Simulation summary

crystal & functional & remark & result \\
\hline
a-(Ta$_2$O$_5$)$_{0.667}$(GeO$_2$)$_{0.333}$ & r2SCAN+rVV10 & a learned potential made the glass & harmonic phonon specific heat at 500 K 0.375 kJ/(kg K); harmonic phonon specific heat at 600 K 0.389 kJ/(kg K) \\
a-SnO$_2$–SiO$_2$ (72 mol% SnO$_2$, 28 mol% SiO$_2$) & r2SCAN+rVV10 & a learned potential made the glass & amorphous limit of thermal conductivity (Cahill–Pohl) at 300 K 0.90 W m-1 K-1; Cahill minimum lattice thermal conductivity κ$_{min}$ at high temperature 1.0 W m-1 K-1; longitudinal sound velocity 4.88 km s⁻¹; S-wave velocity 2.65 km s⁻¹ \\
amorphous Hf50Mg28Zr22 oxide & r2SCAN+rVV10 & a learned potential made the glass & mass density 7.20 g/cm3 \\
a-Si$_{0.75}$Al$_{0.16}$B$_{0.09}$O$_{0.66}$N$_{0.81}$ & r2SCAN+rVV10 & a learned potential made the glass & clamped-ion relative permittivity 3.22; relative permittivity ε$_r$ (static) 6.71 \\